Task: estimate the r2SCAN+rVV10 result for the etch step (*O)SiF3 + PF3(g) → *OPF2 + SiF4(g) (PF3 breaking the last Si-O back bond; once the site has reacted with 1 HF) on α-quartz SiO2(0001) with a silanol number of 9.7 OH/nm² (all geminal) (supercell cross-section 1.44 nm²).
Answer: change in zero-point energy from the adsorbed reactant to the transition state 0.00 eV, zero-point energy correction to the TS energy with respect to the isolated reactants 0.02 eV, ΔZPE for reactant adsorption 0.02 eV and change in zero-point energy from isolated reactants to isolated products 0.00 eV

Task: estimate the r²SCAN result for an O atom (bonded to 1 In, 1 Ga and 2 Zn; 3.11 Å from the defect) at two interstitial H from a split H2 (charge 0; as one H on metal and a hydroxyl; the metals nearest to either H are In at 1.9 Å, Zn at 2.4 Å, Zn at 2.4 Å, Zn at 2.5 Å and Zn at 2.5 Å) in a-InGaZnO (In:Ga:Zn = 2:1:2) (remark: not checked against measurements; a learned potential made the glass; with the core hole its sign may differ).
Answer: initial-state O 1s core-level binding energy shift relative to the O average in the defect-free film 0.22 eV and initial-state chemical shift of the O 1s XPS binding energy from the same atom's defect-free value 0.09 eV

Task: estimate the HSE result for a defect pair of Ti on the Mg site and a vacant Mg site in MgO (Fm-3m) (charge -1, spin 1/2, about Cs symmetry, nucleus: O with 1 Ti at 1.95 Å and 4 Mg at 2.01 to 2.15 Å, 1.95 Å from the atom with the most spin).
Answer: atomic p spin population ρ_p (PAW sphere) -0.009 electrons

Q: What does binary-encounter-Bethe (BEB) theory on G0W0 levels//ωB97X-D3(BJ) give for gaseous Cu(hfac)2 (name: bis(hexafluoroacetylacetonato)copper) (remark: not checked against measurements)?
A: The electron-impact ionisation rate coefficient for Maxwellian electrons at kT = 2 eV is 2.8e-16 m³/s, the electron-impact ionisation rate coefficient for Maxwellian electrons at kT = 3 eV is 2.9e-15 m³/s, the electron-impact ionisation rate coefficient for Maxwellian electrons at kT = 5 eV is 2.5e-14 m³/s and the electron-impact ionisation rate coefficient for Maxwellian electrons at kT = 10 eV is 1.7e-13 m³/s.

Q: What does HSE06 (partly with r2SCAN force constants) + T-matrix and Boltzmann transport give for Mg on the Sn site in rutile SnO2 (P42/mnm) (1 × 10²⁰ cm⁻³ defects in the -1 charge state, 1 unpaired electron each, excluding scattering by free carriers) (remark: the same calculation in r2SCAN missed its lab check on dopants that give free carriers; leaves out scattering by the defect's spin or reorientation; the change in the bonds probably reaches beyond the atoms calculated)?
A: The avg. phonon-defect scattering rate (ΔM only, f = 1.5 THz) is 0.44 ns⁻¹, the avg. phonon-defect scattering rate (ΔM only, f = 2 THz) is 1.4 ns⁻¹, the avg. phonon-defect scattering rate (ΔM only, f = 3 THz) is 7.7 ns⁻¹, the avg. phonon-defect scattering rate (ΔM only, f = 4 THz) is 27 ns⁻¹, the avg. phonon-defect scattering rate (ΔM only, f = 6 THz) is 60 ns⁻¹ and the avg. phonon-defect scattering rate (ΔM only, f = 8 THz) is 33 ns⁻¹.

Task: estimate the PBEsol on HSE06 geometries result for a defect pair of Fe on the Ga site and Sc on the Ga site in wurtzite GaN (P63mc) (charge +1, spin 2, about C1 symmetry, nucleus: N with 1 Fe at 1.94 Å and 3 Ga at 1.96 to 1.97 Å, 1.94 Å from the atom with the most spin, mean of 2 alike).
Answer: ¹⁴N isotropic hyperfine coupling constant 6.31 MHz, ¹⁴N dipolar HFCC A_dip (A∥ = A_iso + 2A_dip) 1.46 MHz, quadrupolar coupling constant C_Q for nitrogen-14 -0.80 MHz and Voronoi atomic spin population ρ 0.198 electrons

Q: What does r2SCAN with a full core hole give for an O atom (of a hydroxyl; neighbours Ga at 1.97 Å (which has 4 O), In at 2.16 Å (5 O), Zn at 2.35 Å (5 O); H at 0.994 Å; 0.99 Å from the defect) at interstitial H (charge +1; as a hydroxyl; nearest metals Ga at 2.3 Å, In at 2.5 Å, Ga at 2.8 Å, In at 2.9 Å and Zn at 3.0 Å) in a-InGaZnO (In:Ga:Zn = 5:1:3) (broadening width 1 eV, energies corrected to reproduce the experimental peak in ZnO) (remark: not checked against measurements; a learned potential made the glass; includes a lasting rearrangement of the glass)?
A: The maximum cross-section σ_max of the 1st of 2 O K-edge absorption peaks is 1.31 Mb and the σ_peak (O K-edge, 2nd of 2 peaks) is 1.05 Mb.

Q: What does r2SCAN molecular dynamics give for the recoil ejection of Hf from the surface of bare monoclinic HfO2(-111) slab (kick 25° from the outward normal at a random open azimuth to the Hf atom, which has 6 Hf-O bonds to the surface and lies 0.91 Å below the highest atom, 1.31 nm² cell at 0 K, one trajectory after a recoil of 28.91 eV, the departing fragment being the kicked atoms with any ligands that hung on them, less any that have broken away) (remark: may be off, as the trajectory didn't conserve energy well)?
A: The Δz of the departing fragment at 304.28 fs is 6.52 angstrom and the Δz of the departing fragment at 346.73 fs is 7.02 angstrom.

Q: What does ωB97M-V/C-PCM//B3LYP-D4 give for Ga-N bond breaking by HF(aq) in GaN modeled as a Ga(OH)F(H2O)-NHGa(OH)2(H2O) cluster (3 additional explicit water molecules, 1 M etchant, pathway in which the metal first binds the incoming group) (remark: this method missed its lab check; the change with temperature is unreliable; the metal has fewer neighbors than in many solids, so may react far more easily than its film; the metal may hold too few waters; ωB97M-V's barriers on metals are below measured ones; forms with a further bridge, which can be much lower, were left out)?
A: The log10 of the reaction rate per bond in 1/s from the Eyring equation at 80 °C with 1 M etchant is 3.4.

Q: What does r2SCAN with half a core hole give for an O atom (neighbours Ga at 1.82 Å (which has 4 O), Zn at 1.87 Å (4 O), Zn at 1.95 Å (4 O)) in amorphous In-Ga-Zn oxide (In:Ga:Zn = 1:4:1) (defect-free, quenched sample 6, rearranged to a lower form, 1 eV broadening, energy scale calibrated to ZnO's measured peak) (remark: such values missed their lab check; a learned potential made the glass)?
A: The rising-edge energy at 0.25 Mb in the O K-edge absorption spectrum is 532.49 eV, the O K-edge XAS centroid (528–548 eV) is 538.81 eV and the E_peak of the O K-edge absorption (single peak) is 537.2 eV.

Q: What does r2SCAN+rVV10 give for the band of the O-H stretch of OH bonded to Hf (3 modes per cell) at the reacting site before the step O-H* + O-Hf(OH)3* → (O)2Hf(OH)2* + H2O (earlier: HfCl4 binds at O-H and loses Cl as HCl, then H2O replaces the grafted group's Cl with OH, releasing HCl (three times)) on hydroxylated α-Al2O3(0001), with 15.3 bridging OH per nm² (1.4 nm² cell)?
A: The mean internuclear distance r of the bonds taking part in the stretch is 0.959 angstrom and the bond-projected interatomic force constant in Cartesian coordinates is 51.3 eV/Å².

Q: What does harmonic transition-state theory on optB88-vdW//rev-vdW-DF2 give for the surface reaction HfNI2_ads → HfNI_ads + I_ads on HfN(100), Hf/N termination (remark: the same calculation in rev-vdW-DF2 missed its lab check on barriers)?
A: The log10 of the forward rate constant in s⁻¹ at 200 °C is 5.7, the log10 of the forward rate constant in s⁻¹ at 300 °C is 6.9, the log10 of the forward rate constant in s⁻¹ at 400 °C is 7.8 and the log10 k_b (s⁻¹ per site, unit coverages) at 300 °C is 9.2.

Task: estimate the HSE06-D3(BJ) on r2SCAN+rVV10 geometries result for a bilayer of GaSe-type Ga2SSe (S-Ga-Ga-Se from the bottom) on HfS2 in AbC CaaC stacking (stacking listed bottom to top, anions in uppercase, layers strained to a common in-plane lattice constant) (remark: not checked against measurements; sensitive to the layer spacing, which this method didn't relax).
Answer: energy relative to AbC AbbA stacking 105.81 meV per unit cell

Task: estimate the r2SCAN with a full core hole result for an O atom (neighbours Ga at 1.78 Å (which has 4 O), Zn at 1.89 Å (4 O), Zn at 1.96 Å (6 O); 3.32 Å from the defect) at an O vacancy (charge +2; the missing O was bonded to 1 Ga and 2 Zn; nearest metals Ga at 2.0 Å, Ga at 3.0 Å, Zn at 3.0 Å, Zn at 3.0 Å and Ga at 3.1 Å) in amorphous phase of InGaZnO4 (270 K/ps quench) (remark: such values missed their lab check; a learned potential made the glass; includes a lasting rearrangement of the glass).
Answer: shift in the O K-edge absorption threshold with respect to the same atom without the defect -0.06 eV and O K-edge NEXAFS centroid shift referenced to the same atom without the defect 0.18 eV

Task: estimate the rev-vdW-DF2 result for the reaction NiCp(NO)* + H* → Ni(NO)* + CpH* on Si-terminated NiSi2(111) precovered with 7.8 H per nm² (1.15 nm² cell) (remark: the surface itself rearranges; the layer rearranges into a higher form than its reference, and a lower one may exist; DFT didn't follow the whole path).
Answer: length of the breaking Ni-C bond in the transition state 2.03 angstrom, TS C···H distance (bond formation) 2.76 angstrom, magnitude of the imaginary vibrational wavenumber at the saddle point, slab kept rigid 114 cm^-1, q_Bader(ads) at the TS -2.10 e and ΔZPE‡ (forward) -0.03 eV

Q: What does optB86b-vdW on r2SCAN geometries give for Rh dissolved in ZrB2 (P6/mmm) (chemical potentials bounded by the elemental phases or spontaneous vacancy formation, competing compounds not considered) (remark: the same calculation in r2SCAN missed its lab check; may not be converged with the cell's size; this route is in doubt)?
A: The equilibrium E_a for Zr-vacancy-assisted diffusion from the ground-state site, Zr-rich is 11.65 eV and the equilibrium activation energy for diffusion by the Zr vacancy mechanism, relative to its most stable site (B-rich limit) is 6.43 eV.

Q: What does HSE06 on r2SCAN geometries give for Bi_As at the As core of the perfect 60° dislocation in GaAs (F-43m) (Burgers vector 1/2⟨110⟩, line along ⟨110⟩, glide plane (111), core structure: glide set, with a 5/7 ring and a single period, one defect per 16.0 Å of line) (remark: the same calculation in r2SCAN missed its lab check in Si)?
A: The binding energy to the dislocation (positive = attractive) at a Fermi level 0.17 eV above the VBM is 1.08 eV and the binding energy to the dislocation (positive = attractive) at a Fermi level 1.08 eV above the VBM is 0.54 eV.

Q: What does rev-vdW-DF2//r2SCAN+rVV10 give for the reaction 1/2 N2(g) → N(surface) on initially bare Ir(100), after adsorbing 0.9 N per nm² (1.18 nm² cell) (remark: r2SCAN+rVV10 missed its lab check)?
A: The average reaction energy from zero to this coverage is -0.20 eV.

Task: estimate the r2SCAN molecular dynamics result for one impact of a neutral 50 eV Ar atom on adsorbate-free Si0.5Ge0.5(100) with p(2×2) dimer buckling (incidence: normal, impact parameters: 0.80 Å (first-layer Ge) and 1.81 Å (Ge, 1.5 Å deep), slab temperature: 0 K, depth origin: topmost host atom, positive downward) (remark: one trajectory, not a mean).
Answer: nearest-neighbor distance of the projectile at t = 0.8 fs 3.85 angstrom, nearest-neighbor distance of the projectile at t = 5 fs 3.22 angstrom, nearest-neighbor distance of the projectile at t = 9.2 fs 2.60 angstrom, nearest-neighbor distance of the projectile at t = 13.5 fs 2.00 angstrom, nearest-neighbor distance of the projectile at t = 18 fs 1.50 angstrom and nearest-neighbor distance of the projectile at t = 20.2 fs 1.40 angstrom

Task: estimate the HISS result for S at the O site near the interface of a-Al2O3 on ML MoS2 (3.6 Å into the amorphous Al2O3 from interface 1, at a site bonded to 3 Al, Fermi level at the VBM of monolayer MoS2, against orthorhombic S8 and O2 molecules) (remark: one site in one model; not checked against measurements).
Answer: formation energy of the defect with charge q = 0 4.32 eV

Task: estimate the r²SCAN result for amorphous Si3N4 with one added Hf atom (total cell charge 0, mean over cells of the lowest-energy site) (remark: a learned potential made the glass; the guest binds to a flaw of the glass in some cells).
Answer: Bader charge on the Hf atom 2.30 e and net spin magnetization 0.0 μB

Q: What does HSE06 ΔSCF on r2SCAN+rVV10 geometries give for an O atom (in CHO; bonded to C, and to Ge of the surface) of reacted CO (turned into CHO2 (with OH from the slab, on Ge)) on Ge(100)(2×1) with 0.5 ML OH and 0.5 ML H paired on each dimer, with OH confined to one side of the row (coverage = 0.78/nm2) (remark: other products may be lower)?
A: The BE(O 1s) relative to E_vac of the surface prior to adsorption (single-line experimental calibration) is 537.12 eV.

Task: estimate the RPBE ΔSCF on r2SCAN+rVV10 geometries result for a C atom (in C8H21N2Si; bonded to 3 H and C, and to W of the surface) of reacted SiH2(NEt2)2 (split into C8H21N2Si (on W) and H (on W)) on adsorbate-free W(110) (coverage = 0.67/nm2) (remark: not checked against measurements; other products may be lower).
Answer: core-level C 1s binding-energy shift (relative to C bonded to 3 H and C in gaseous SiH2(NEt2)2, after adding the adsorbate-free surface's work function) -0.36 eV

Q: What does r2SCAN+rVV10 give for Bi on the Mo site in 2H-MoSe2?
A: The minimum Bi–Se interatomic distance in charge state +1 is 2.72 angstrom, the off-centre displacement of the Bi atom at charge +1 is 0.07 angstrom, the minimum Bi–Se interatomic distance in charge state -2 is 2.75 angstrom and the off-centre displacement of the Bi atom at charge -2 is 0.15 angstrom.